Computed values

Q: What does r2SCAN give for the (331) facet of RbNa2P (rubidium sodium phosphide) [Fm-3m, No. 225]?
A: The VBM depth below vacuum is 2.16 eV.

Q: What does r2SCAN+rVV10 give for the CsNdHgPo3(010) surface [Cmcm, No. 63] (remark: 4f levels left out)?
A: The VBM depth below vacuum is 2.87 eV.

Q: What does r2SCAN+rVV10 give for the (001) facet of suredaite (PbSnS3)?
A: The VBM depth below vacuum is 5.71 eV.

Task: estimate the r2SCAN+rVV10 result for the (100) facet of CsBaBi intermetallic [Pnma, No. 62].
Answer: VBM depth below vacuum 2.25 eV

Q: What does r2SCAN give for the AlSi3C3N(11-20) surface [P3m1, No. 156]?
A: The VBM depth below vacuum is 5.13 eV.

Q: What does r2SCAN+U give for the (100) facet of MnO (manganese oxide) [P42/mnm, No. 136]?
A: The VBM depth below vacuum is 4.41 eV.

Task: estimate the r2SCAN result for the Ba2La2MgIr2O12(0001) surface [R-3, No. 148].
Answer: VBM depth below vacuum 4.03 eV

Task: estimate the r2SCAN+rVV10 result for the Th3OsH4O4(101) surface [P4/mmm, No. 123].
Answer: VBM depth below vacuum 3.11 eV

Q: What does r2SCAN+rVV10 give for the (001) facet of tellurite (TeO2)?
A: The VBM depth below vacuum is 6.08 eV.

Task: estimate the r2SCAN result for the (010) surface of FrRbRaSrBi2 [Pmc21].
Answer: VBM depth below vacuum 2.21 eV

Q: What does r2SCAN give for the (31-1) surface of MgBe2H6 [C2/c]?
A: The VBM depth below vacuum is 6.98 eV.

Q: What does r2SCAN give for the Ba2LaTc2O6N(001) surface [I4/mmm, No. 139]?
A: The VBM depth below vacuum is 1.56 eV.

Task: estimate the r2SCAN result for the cubic perovskite NaSbO3(211) surface.
Answer: VBM depth below vacuum 6.72 eV

Task: estimate the r2SCAN result for the α-Na3SbS4(101) surface.
Answer: VBM depth below vacuum 4.98 eV

Q: What does r2SCAN give for the (001) facet of NaInSnO4 (sodium indium tin oxide) [P21/c, No. 14]?
A: The VBM depth below vacuum is 4.64 eV.

Q: What does r2SCAN+U give for the (110) surface of α-MnMoO4-type CrVO4 [C2/m]?
A: The VBM depth below vacuum is 6.36 eV.